DFT results

SrLaTaVO6 [Pc]
functional: r2SCAN+U with independent particles and r2SCAN+U's gap
spread in the absorption edge across light polarizations: 0.06 eV
ε_∞ (IPA): 5.78
α at λ = 589 nm: 33.88 per μm
photovoltaic efficiency limit for an absorber thickness of 30 nm: 11.8 %

boron oxyfluoride [Pca21], gap: G0W0, wavelength: 308, thickness: 500
functional: r2SCAN with independent particles and G0W0's gap
spread in the absorption edge across light polarizations: 0.39 eV
α at λ = 308 nm: 0.00 per μm
photovoltaic efficiency limit for an absorber thickness of 500 nm: 0.0 %
ε_∞ (IPA): 2.05
reciprocal dispersive power: 175.4